## gaseous HfCl(NMe2), name: chloro(dimethylamido)hafnium
PBE0-D3(BJ)//ωB97X-D3(BJ) results
remark: not checked against measurements; the spin-orbit correction may lower a closed shell slightly too much
vertical ionization potential: 6.66 eV
ionization energy (adiabatic): 6.35 eV
vertical first electron affinity: 0.55 eV
EA_ad: 0.66 eV

## gaseous Al(MeCp)Me2, name: dimethyl(methylcyclopentadienyl)aluminium
B2GP-PLYP-D3(BJ)//ωB97X-D3(BJ) results
remark: not checked against measurements
vertical ionization potential: 7.92 eV
ionization energy (adiabatic): 7.66 eV

## gaseous ZnCl2(NCMe), name: (acetonitrile)dichlorozinc
ωB97M-V//ωB97X-D3(BJ) results
remark: not checked against measurements
vertical ionization potential: 10.39 eV
ionization energy (adiabatic): 9.58 eV
adiabatic electron affinity (anion is a weakly bound complex of fragments): 1.00 eV
anion VDE (anion is a weakly bound complex of fragments): 2.84 eV

## gaseous RuCpMe(CO), name: carbonyl(cyclopentadienyl)(methyl)ruthenium
r2SCAN-D4//ωB97X-D3(BJ) results
remark: not checked against measurements
vertical ionization potential: 7.56 eV
ionization energy (adiabatic): 7.19 eV
vertical first electron affinity: 0.91 eV
EA_ad: 1.41 eV
first VDE of the corresponding monoanion: 1.71 eV

## gaseous AlHI2, name: hydridodiiodoaluminium
CCSD(T)//ωB97X-D3(BJ) results
vertical ionization potential: 9.71 eV
ionization energy (adiabatic): 9.42 eV

## gaseous Si(iBu)Cl2, name: dichloro(isobutyl)silicon
B2GP-PLYP-D3(BJ)//ωB97X-D3(BJ) results
remark: not checked against measurements
vertical ionization potential: 8.10 eV
ionization energy (adiabatic): 6.92 eV
vertical first electron affinity: 1.22 eV
first VDE of the corresponding monoanion: 2.86 eV

## gaseous AlOCl2, name: dichlorooxoaluminium
CCSD(T)//ωB97X-D3(BJ) results
remark: not checked against measurements
vertical ionization potential: 12.24 eV
IP_ad (cation rearranges during geometry optimization): 10.26 eV
vertical first electron affinity: 3.19 eV
EA_ad: 3.67 eV
first VDE of the corresponding monoanion: 4.16 eV

## gaseous Mg(OEt)2, name: diethoxomagnesium
B2GP-PLYP-D3(BJ)//ωB97X-D3(BJ) results
remark: not checked against measurements
vertical ionization potential: 9.25 eV
ionization energy (adiabatic): 9.09 eV
EA_ad: 0.37 eV
first VDE of the corresponding monoanion: 1.23 eV

## gaseous Si(OtBu), name: (tert-butoxo)silicon
CCSD(T)//ωB97X-D3(BJ) results
remark: not checked against measurements
vertical ionization potential: 6.33 eV
ionization energy (adiabatic): 5.86 eV
vertical first electron affinity: 0.24 eV
EA_ad: 0.42 eV
first VDE of the corresponding monoanion: 0.54 eV

## gaseous GaMe2(NiPr2), name: (diisopropylamido)dimethylgallium
B2GP-PLYP-D3(BJ)//ωB97X-D3(BJ) results
vertical ionization potential: 7.61 eV

## gaseous SeCl(SH), name: chloro(sulfanyl)selenium
ωB97M-V//ωB97X-D3(BJ) results
remark: not checked against measurements
vertical ionization potential: 9.32 eV
ionization energy (adiabatic): 8.94 eV
vertical first electron affinity: 0.38 eV
EA_ad: 1.81 eV
first VDE of the corresponding monoanion: 3.45 eV

## gaseous ClO3, name: chlorine trioxide
r2SCAN-D4//ωB97X-D3(BJ) results
remark: not checked against measurements
vertical ionization potential: 12.00 eV
ionization energy (adiabatic): 11.00 eV
vertical first electron affinity: 3.00 eV
first VDE of the corresponding monoanion: 4.13 eV

## gaseous MoO(OH)2, name: dihydroxooxomolybdenum
CCSD(T)//ωB97X-D3(BJ) results
remark: not checked against measurements; a ground state's spin is unsure
vertical ionization potential: 8.43 eV
ionization energy (adiabatic): 7.90 eV
vertical first electron affinity: 1.05 eV
EA_ad: 1.37 eV

## gaseous Sn(OAc)2, name: bis(acetato)tin
r2SCAN-D4//ωB97X-D3(BJ) results
remark: not checked against measurements
vertical ionization potential: 8.86 eV
ionization energy (adiabatic): 8.52 eV
adiabatic EA (anion rearranges during geometry optimization): 0.74 eV
vertical detachment energy (VDE) of the structurally rearranged anion: 1.86 eV

## gaseous SiH3(NH2), name: aminosilane
B2GP-PLYP-D3(BJ)//ωB97X-D3(BJ) results
remark: not checked against measurements
vertical ionization potential: 9.99 eV
ionization energy (adiabatic): 9.44 eV

## gaseous CH2FO, name: fluoromethoxy radical
B2GP-PLYP-D3(BJ)//ωB97X-D3(BJ) results
remark: not checked against measurements
vertical ionization potential: 12.35 eV
IP_ad (cation rearranges during geometry optimization): 7.19 eV
vertical first electron affinity: 2.16 eV
first VDE of the corresponding monoanion: 3.05 eV